First-principles data

Formula	Symmetry	System	experiment	Theory	Remark	Result
ordered ZnS0.5Se0.25Te0.25	#6	under uniaxial strain of +1.6% in the [100] direction, other dimensions fixed	-	DFT-r2SCAN	-	ΔE vs. the undeformed cell 2.296 meV atom⁻¹; uniaxial normal stress (compression negative) 2.020 GPa
ZrSi	#63	-	ZrSi (phase not stated): formation enthalpy -155 kJ/mol (298 K)	DFT-r2SCAN	-	formation energy from the elements -0.56 eV per atom
Sr2Ca2Sb2S	I4/mmm	on the lattice of Sr2Ca2Bi2S	-	DFT-r2SCAN	without LO-TO splitting	top zone-centre optical mode 393 cm-1
LaScZn2	#123	-	-	DFT-PBEsol	-	elastic constant C13 54.17 GPa; elastic constant C33 103.0 GPa; elastic constant C44 38.16 GPa; free-carrier plasma energy averaged over all directions 4.045 eV; Drude plasma frequency for light polarized in the basal plane 4.298 eV; unscreened plasma frequency along c 3.486 eV
Pd3Se2	#155	at a pressure of 7.5 GPa	-	HSEsol	-	density of states within about 0.2 eV of the Fermi energy 0.262 states/eV per atom
TiAuB	#164	-	-	DFT-PBEsol	-	mean atomic volume 12.7 Å3/atom
InAl3As4	P-43m	+0.8% uniaxial strain along [001]	-	DFT-HSE06	-	calculated electronic band gap 2.16 eV
Mg3BN3	#123	+1.2% axial strain in the [001] direction	-	DFT-r2SCAN	-	mean ε_trans -0.198 %